DFT results

2H-WSe2 (P63/mmc) by r2SCAN+D4 → density ρ 9.09 g/cm³, energy above the convex hull of competing phases -617 meV/atom; vs lab value: density 9.4 g/cm³ (2H)
CaMnSiS₄ (I4̄, #82) by r2SCAN → density ρ 2.74 g/cm³, cohesive energy 4.43 eV per atom
NiZn₂ (Immm, #71) by r2SCAN → density ρ 8.56 g/cm³, energy above the convex hull of competing phases 46 meV/atom, cohesive energy 2.71 eV per atom, DOS at the Fermi level 0.34 per eV per atom
NaMo3Re3Te6Se2 (R3) by r2SCAN+rVV10 → density ρ 8.32 g/cm³, energy above the convex hull of competing phases 5 meV/atom, cohesive energy 4.59 eV per atom